Computed values

compound  symmetry  system  theory  remark  result
otherwise H-covered Si(110)  -  reaction SbH3(g) → SbH2* + H* (dissociative adsorption) at two top atoms that face each other across a trough (bare Si and bare Si), 1.25 nm² cell  r²SCAN+rVV10  -  ΔE_ZPE of the product state, referenced to the separated reactants 0.09 eV
c-boron nitride  -  substitutional Mg on the B site complexed with substitutional Mg on the B site, charge -1, spin 1/2, about C2v symmetry, nucleus: Mg with 4 N at 1.82 to 1.86 Å, part of the defect, 1.86 Å from the atom with the most spin, mean of 2 alike  r²SCAN on HSE06 geometries  -  magnesium-25 quadrupole coupling constant eQV_zz/h 16.1 MHz; Voronoi spin population of the atom 0.015 electrons
gas-phase abstraction Rh(MeCp)(chd) + NH2 → Rh(cyclo[C(CH2)CHCHCHCH])(chd) + NH3  -  chd: 1,3-cyclohexadiene  ωB97X-D3(BJ)  -  Rh Hirshfeld charge (first product) 0.33 e; r(N–H) for the bond formed in the second product 1.01 Å; MBO(N–H) for the new bond in the second product 1.00; q_Hirshfeld(N) in product 2 -0.33 e
one Sr atom on free-standing 1L 1H-MoS₂ with a 21.8°-misoriented 5-7 tilt boundary with S-S bonds  -  adsorption minimum, periodically repeated 120-atom sheet  HSE06+rVV10 on r²SCAN+rVV10 geometries  the cell has a second, opposite boundary; the spin state depends on the k-mesh  HOMO level, with the atom-side vacuum level as zero -5.07 eV; lowest unoccupied level relative to vacuum on the atom side -4.69 eV
3C-silicon carbide  -  H interstitial complexed with substitutional P on the Si site, 3C polytype, charge 0, C3v symmetry, atom: the defect's H, with 1 P, 3 Si and 3 C as neighbours  DFT-r2SCAN  the defect has a further local mode, which wasn't calculated  on-site force constant along the stiffest axis (all other atoms fixed) 7.54 eV/Å²; middle eigenvalue of the on-site force-constant matrix with all other atoms held fixed 7.47 eV/Å²; on-site IFC (softest axis, other atoms fixed) 6.63 eV/Å²; harmonic ZPE(H) − ZPE(D) 75 meV
Cr-doped rocksalt GaN with 25% of the cation sites substituted  -  zero external stress, random alloy modelled by one Ga₃₆Cr₁₂N₄₈ SQS  r²SCAN+rVV10  not checked against measurements; an electronic state is unsure  lattice constant a 4.202 Å
the reaction Al(CH3CH(CH2)CH3)2(CH3)* → Al(CH3CH(CH2)CH3)2* + CH3* on Al-terminated D023-ZrAl3(110)  -  -  optB88-vdW//rev-vdW-DF2  the same calculation in rev-vdW-DF2 missed its lab check  Ea from the adsorbed reactant 0.02 eV; apparent activation energy relative to the gas-phase reactant -1.44 eV
zinc-blende ZnS  F-43m, #216  substitutional Au on the Zn site, spin magnetic moments of 2 and 1 μB in charge states +1 and 0, respectively  DFT-r2SCAN  -  generalized coordinate change ΔQ, charge states +1/0 2.94 amu^½ Å; max. atomic displacement, +1/0 0.17 Å
the reaction Ru(dmbd)(CO)3* → Ru(CH3C(CH)C(CH2)CH3)(CO)3* + H* on Ru(0001) precovered with 10.1 H per nm²  -  1.59 nm² cell, dmbd: 2,3-dimethylbutadiene  harmonic transition-state theory on rev-vdW-DF2  this method missed its lab check on clean surfaces' barriers; a ligand is bound by another atom than usual; the search may have missed a lower arrangement of the layer; may be too fast, as any rise to the separated fragments isn't counted  log10(kf/s⁻¹) at 200 °C 7.8; log10(kf/s⁻¹) at 300 °C 8.8; log10(kf/s⁻¹) at 400 °C 9.5
rutile stannic oxide  -  substitutional Zn on the Sn site complexed with substitutional Ta on the Sn site, charge 0, spin 1/2, about Cs symmetry, nucleus: Sn with 6 O at 2.01 to 2.14 Å, 2.14 Å from the atom with the most spin  DFT-HSE06  the isotropic part lacks core polarization  A(¹¹⁹Sn) principal value (smallest in magnitude) 134 MHz; ¹¹⁹Sn hyperfine A-tensor eigenvalue with the second-largest absolute value 137 MHz; largest-magnitude ¹¹⁹Sn A-tensor principal component 152 MHz
molybdenum disilicide  I4/mmm, #139  boron trapped by the silicon vacancy  r²SCAN+rVV10 on rescaled r²SCAN geometries  not checked against measurements  log₁₀(N_vac/N_host) for a trapped B fraction of 0.5 at T = 100 °C -40.8; log₁₀(N_vac/N_host) for a trapped B fraction of 0.5 at T = 400 °C -23.0; log₁₀(N_vac/N_host) for a trapped B fraction of 0.5 at T = 800 °C -14.9
gaseous PdI  -  name: palladium monoiodide  G0W0@ωB97X-D3(BJ)//ωB97X-D3(BJ)  not checked against measurements  binding energy of occupied level 7 counted down from the HOMO, degenerate levels counted once 11.5 eV; binding energy of occupied level 8 counted down from the HOMO, degenerate levels counted once 12.3 eV; binding energy of occupied level 9 counted down from the HOMO, degenerate levels counted once 20.0 eV
gas-phase CH₄ activation by RhCl₃ through oxidative addition to yield RhH(CH₃)Cl₃  -  -  ωB97X-D3(BJ)  a ground state's spin is unsure  first reactant's Hirshfeld charge on rhodium 0.47 e
α-In₂Se₃-type monolayer of Al₂SSe₂ (Se-Al-S-Al-Se from the bottom)  -  in a form that is polar, but stacked as AbBaC, on the polar form's lattice  DFT-r2SCAN  not checked against measurements  total-energy difference E − E(polar) 7.68 meV per 5-atom cell
amorphous Ir₄₅Ta₅₅ with one Ta atom replaced by Pd  -  averaged over sites  DFT-r2SCAN  this method missed its lab check; a learned potential made the glass; only 1 site gave a value; sites were chosen for an easy hop of the host's atom  difference in vacancy-mediated diffusion activation energy from Ta self-diffusion, taken as barrier difference less vacancy binding energy -0.07 eV
Si₀.₅Ge₀.₅(001)/SiO₂ interface with Si₀.₅Ge₀.₅ pseudomorphically strained to Si  -  Si dangling bond (backed by two Si and one Ge, a model of the Pb1 centre) near the interface, 1.0 Å into the Si0.5Ge0.5 from interface 1, total charge 0, reaction: Si• + HF → Si-F + H  RPBE  one path at one site in one model; a route with other bond changes is lower; the released atom ends up bonded, not free; not checked against measurements  energy at the top of the minimum-energy path relative to the unreacted neutral dangling bond and isolated HF 1.92 eV
5-atom Mg cluster on the Pt(111) surface  -  adsorption only, no surface reaction  RPBE  the same calculation in r2SCAN+rVV10 missed its lab check  E(heaped or upright) − E(flat-lying) 1.20 eV
W  Im-3m  La migration by the vacancy mechanism, on W's site, paired with a vacancy of W  PBEsol on r²SCAN geometries  not checked against measurements  migration energy for three-dimensional diffusion 2.71 eV; highest saddle-point energy for solute jumps, relative to the most stable solute–vacancy pair 2.71 eV
Rh  Fm-3m  C-F pair (interstitial C and F off-centre on a vacant Rh site), 108-site supercell, 3.75 Å apart, sharing no host neighbours, C beside 6 Rh, F beside 3 Rh  DFT-r2SCAN  -  displacement of F from the ideal lattice site 0.51 Å
α-cristobalite SiO2(101) with 4.9 single silanols per nm²  -  surface O atom (bonded to H and Si, and to Ga of the adsorbate; donating an H bond to O; 0.1 Å below the adsorbate-free surface's top heavy atom) beside the adsorbed product of the step O-GaCl2* + Sb(SiMe3)3 → O-GaCl(Sb(SiMe3)2)* + SiMe3Cl (earlier: GaCl3 monomer binds at O-H and loses Cl as HCl), coverage 0.61 per nm²  r²SCAN on r²SCAN+rVV10 geometries  the product may have lower forms; less sure, as electrons probably drifted into a level that the hole pulls down  Q_Bader of O (final state, incl. core-hole charge) -0.91 e
indium interstitial in amorphous W₄N  -  largest interstitial voids as initial sites, relaxed, arithmetic mean over sites  RPBE on r²SCAN geometries  not checked against measurements; a learned potential made the glass; an estimate, as the glass settled further at some sites  solution energy with bulk indium as the reference state 1.85 eV
(01-12) surface of GaF₃ with one extra GaF₃ unit  -  reaction GaBr2* + F* + HBr(g) → GaBr3* + HF(g) at the added Ga atom (originally bonded to 6 F), 2.01 nm² surface cell  rev-vdW-DF2//r²SCAN+rVV10  not checked against measurements; a state may be metastable  reaction energy of the ligand's uptake -0.24 eV
amorphous phase of In-Ga-Zn-O with 1:3:6 cation stoichiometry  -  O atom (neighbours Ga at 1.84 Å (which has 4 O), Zn at 1.84 Å (3 O), Ga at 1.87 Å (4 O); 3.2 Å from the defect) at an O vacancy (charge +2; the missing O was bonded to 2 Ga and 1 Zn; nearest metals Ga at 1.8 Å, Zn at 1.9 Å, Ga at 2.7 Å, In at 3.1 Å and Zn at 3.1 Å), broadened by 1 eV, energy scale aligned to the experimental peak of ZnO  r²SCAN with a full core hole  such values missed their lab check; a learned potential made the glass  oxygen K-edge XAS onset (0.25 Mb cross-section threshold) 532.66 eV; absorption-weighted mean photon energy ⟨E⟩ at the O K edge from 528 to 548 eV 539.08 eV; photon energy of the 1st of 4 absorption maxima at the oxygen K edge 535.2 eV; photon energy of O K-edge absorption peak 2 of 4 537.6 eV; O K-edge XANES peak position (peak 3 of 4) 540.8 eV; X-ray absorption peak energy Ep (O K edge, 4th of 4 peaks) 545.4 eV
Si–O bond cleavage in Si(OH)₃-OTi(OH)₃ (titanium silicate cluster model) by HF₂⁻ in aqueous solution  -  with 3 extra explicit water molecules and 1 M etchant, via an associative route  r²SCAN-D4/SMD//B3LYP-D4  this method missed its lab check; the change with temperature is unreliable; the metal has fewer neighbors than in many solids, so may react far more easily than its film; the metal may hold too few waters; forms with a further bridge, which can be much lower, were left out  base-10 logarithm of the per-bond Eyring rate in s⁻¹ at 80 °C and an etchant concentration of 1 mol L⁻¹ 6.9
hydroxylated monoclinic HfO₂ (001) facet with 7.6 μ-OH groups per nm²  -  Cl atom (bonded to Al, and to Hf of the surface) of intact adsorbed AlCl3, surface coverage 0.95 nm⁻²  HSE06 ΔSCF on r²SCAN+rVV10 geometries  its lab check passed, but had no case like this; at best metastable, as a reacted form is lower  Cl 2p3/2 binding energy (referenced to the vacuum level of the adsorbate-free surface, calibrated to one measured line) 204.43 eV
second intermediate in the aqueous cleavage of the Si-Sb bond of Si(OH)3-SbH2 (a cluster model of antimony-doped silicon) by OH⁻  -  3 further explicit waters, etchant at 1 mol/L, associative path; at this point: with the bond broken and a new group on the center  B3LYP-D4/C-PCM  -  Si–Sb distance to the leaving group 4.353 Å
the gas-phase dissociative electron attachment e⁻ + ScH(NMe2)2 → Sc(NMe2)2 + H⁻  -  -  CCSD(T)//ωB97X-D3(BJ)  not checked against measurements  minimum energy thermochemically required for the reaction at 0 K 2.49 eV
wurtzite ZnO  P63mc  N on O's site next to Si on Zn's site, charge +1, Cs symmetry, atom: the defect's N, with 1 Si and 3 Zn as neighbours  DFT-r2SCAN  -  on-site force constant along the stiffest axis (all other atoms fixed) 33.7 eV/Å²; middle eigenvalue of the on-site force-constant matrix with all other atoms held fixed 14.6 eV/Å²; on-site IFC (softest axis, other atoms fixed) 14.4 eV/Å²
corundum (aluminum oxide)  -  substitutional Be on the Al site, charge +2, spin 3/2, about C3 symmetry, nucleus: Be with 3 O at 1.58 Å, part of the defect, 2.84 Å from the atom with the most spin  DFT-HSE06  -  Np↑ − Np↓ in the atom's PAW sphere -0.003 electrons
single H adatom on clean TiC(100)  -  -  r²SCAN+rVV10  -  distance to the closest C atom at the energetically most favorable site 1.12 Å; zad − z_top(clean) at the lowest-energy site 1.18 Å; Bader partial charge at the energetically preferred site 0.00 e; magnitude of the Hirshfeld atomic spin population N↑ − N↓ of the adatom at the minimum-energy site 0.00 μ_B
the reaction Ru(acac)2(CO)2* → Ru(acac)(CO)2* + acac* on Al-terminated RuAl(100) precovered with 22.3 Ru per nm²  -  1.61 nm² cell, acac: acetylacetonate  rev-vdW-DF2  the program warned about an electronic state; the search may have missed a lower arrangement of the layer; DFT didn't follow the whole path  Ru-O bond length in the transition state (breaking bond) 2.09 Å; imaginary frequency of the transition state (magnitude, rigid slab) 20 1/cm; net adsorbate charge at the transition state from Bader analysis -1.10 e; ZPE(TS) − ZPE(reactant state) -0.06 eV
amorphous phase of In-Ga-Zn-O with 2:3:1 cation stoichiometry  -  Ga atom (bonded to 4 O; 3.86 Å from the defect) at an O vacancy holding one H (charge -1; as H on metal; the missing O was bonded to 1 In and 2 Ga; nearest metals In at 1.8 Å, Ga at 1.8 Å, Ga at 2.4 Å, Zn at 2.8 Å and In at 2.9 Å)  LAK on r²SCAN geometries  such values missed their lab check; a learned potential made the glass; metals trap two of the electrons, and in HSE06 such forms are almost never as stable as charge +1  nuclear quadrupole coupling constant C_Q of ⁷¹Ga 13.3 MHz